{"compound": "4H-SiC", "space_group": "P63mc", "system": "(B_Si + V_Si) complex, on the hexagonal site of Si and the hexagonal site of Si, net spin 1 μB at charge 0 and 0 μB at charge -1", "method": "DD-r2SCAN + one-dimensional multiphonon theory with HSE06 coupling", "remark": "the same atoms are lower as another defect; may be a broken-symmetry spin state; the spin is unsure; from an extrapolated curve; other routes probably dominate; such values missed their lab check badly, and real capture can be far faster", "electron-capture cross section of the 0 charge state at room temperature, direct multiphonon process [cm²]": 2.4e-23}
{"compound": "zincblende GaAs", "space_group": "F-43m", "system": "Pt_Ga, net spin 0 μB at charge -1 and 1 μB at charge -2", "method": "DD-r2SCAN + one-dimensional multiphonon theory with HSE06 coupling", "remark": "the spin is unsure; a lower electronic state was found; the carrier changes its orbital on the way; such values missed their lab check badly, and real capture can be far faster", "electron-capture cross section of the -1 charge state at room temperature, direct multiphonon process [cm²]": 1.7e-17}
{"compound": "monoclinic HfO2", "space_group": "P21/c", "system": "Pd_Hf, net spin 2 μB at charge +2 and 1 μB at charge +1", "method": "HISS + one-dimensional multiphonon theory with HSE06 coupling", "remark": "the host also self-traps holes; such values missed their lab check badly, and real capture can be far faster", "direct nonradiative multiphonon hole capture cross section at room temperature, initial charge state +1 [cm²]": 6.8e-18}
{"compound": "β-Si3N4", "system": "Cr_Si, net spin 1 μB at charge +1 and 2 μB at charge 0", "method": "r2SCAN + one-dimensional multiphonon theory with HSE06 coupling", "remark": "from an extrapolated curve; such values missed their lab check badly, and real capture can be far faster", "direct nonradiative multiphonon hole capture cross section at room temperature, initial charge state 0 [cm²]": 2.3e-17}
{"compound": "InGaZnO4", "space_group": "P2/m", "system": "P on O's site, with its cations ordered, on the O site with 3 In + 1 Zn neighbours at a mean 2.12 Å, net spin 0 μB at charge +7 and 1 μB at charge +6, in a metastable form at charge +6", "method": "r2SCAN + one-dimensional multiphonon theory with HSE06 coupling", "remark": "it has rearranged away from the named sites; one charge is never the lowest (negative U); an unsure charge correction; from an extrapolated curve; near or past the s-wave limit, so it only shows fast capture; such values missed their lab check badly, and real capture can be far faster", "electron-capture cross section of the +7 charge state at room temperature, direct multiphonon process [cm²]": 5.6e-11}
{"compound": "hexagonal GaN", "system": "O_i, net spin 1 μB at charge -1 and 0 μB at charge -2, in a metastable form at charge -2", "method": "DD-r2SCAN + one-dimensional multiphonon theory with HSE06 coupling", "remark": "one charge is never the lowest (negative U); from an extrapolated curve; other routes probably dominate; depends on where the coupling is taken; such values missed their lab check badly, and real capture can be far faster", "direct nonradiative multiphonon hole capture cross section at room temperature, initial charge state -2 [cm²]": 1.2e-21}
{"compound": "Si-I", "system": "V_Si, net spin 0 μB at charge 0 and 1 μB at charge -1", "method": "r2SCAN + one-dimensional multiphonon theory with HSE06 coupling", "remark": "the spin is unsure; the carrier changes its orbital on the way; from an extrapolated curve; such values missed their lab check badly, and real capture can be far faster", "electron-capture cross section of the 0 charge state at room temperature, direct multiphonon process [cm²]": 1.8e-15}
{"compound": "C", "space_group": "Fd-3m", "system": "Hf_C, net spin 0 μB at charge 0 and 1 μB at charge -1", "method": "r2SCAN + one-dimensional multiphonon theory with HSE06 coupling", "remark": "the carrier changes its orbital on the way; one charge would lose its carrier to a band; from an extrapolated curve; such values missed their lab check badly, and real capture can be far faster", "electron-capture cross section of the 0 charge state at room temperature, direct multiphonon process [cm²]": 1e-17}
{"compound": "monoclinic ZrO2", "space_group": "P21/c", "system": "Li_Zr, net spin 1 μB at charge 0 and 0 μB at charge -1", "method": "HISS + one-dimensional multiphonon theory with HSE06 coupling", "remark": "the host also self-traps holes; from an extrapolated curve; near or past the s-wave limit, so it only shows fast capture; such values missed their lab check badly, and real capture can be far faster", "direct nonradiative multiphonon hole capture cross section at room temperature, initial charge state -1 [cm²]": 4.4e-13}
{"compound": "α-quartz SiO2", "space_group": "P3221", "system": "Y on Si's site, net spin 2 μB at charge +1 and 1 μB at charge 0", "method": "HISS + one-dimensional multiphonon theory with HSE06 coupling", "remark": "it has rearranged away from the named sites; the same atoms are lower as another defect; other routes probably dominate; such values missed their lab check badly, and real capture can be far faster", "direct nonradiative multiphonon hole capture cross section at room temperature, initial charge state 0 [cm²]": 1.4e-15}
{"compound": "HfSiO4", "space_group": "I41/amd", "system": "vacancy of Hf, net spin 0 μB at charge -2 and 1 μB at charge -3", "method": "DD-r2SCAN + one-dimensional multiphonon theory with HSE06 coupling", "remark": "a lower electronic state was found; one charge is never the lowest (negative U); one vibration describes it poorly; near or past the s-wave limit, so it only shows fast capture; such values missed their lab check badly, and real capture can be far faster", "direct nonradiative multiphonon hole capture cross section at room temperature, initial charge state -3 [cm²]": 2.4e-12}
{"compound": "monoclinic Ga2O3", "system": "Li_Ga, on the Ga site with 4 O neighbours at a mean 1.84 Å, net spin 2 μB at charge 0 and 1 μB at charge -1", "method": "r2SCAN + one-dimensional multiphonon theory with HSE06 coupling", "remark": "the carrier changes its orbital on the way; the host also self-traps holes; from an extrapolated curve; near or past the s-wave limit, so it only shows fast capture; such values missed their lab check badly, and real capture can be far faster", "direct nonradiative multiphonon hole capture cross section at room temperature, initial charge state -1 [cm²]": 1.1e-13}
{"compound": "rutile SnO2", "system": "W_Sn, net spin 0 μB at charge +2 and 1 μB at charge +1", "method": "DD-r2SCAN + one-dimensional multiphonon theory with HSE06 coupling", "remark": "such values missed their lab check badly, and real capture can be far faster", "electron-capture cross section of the +2 charge state at room temperature, direct multiphonon process [cm²]": 1.2e-14}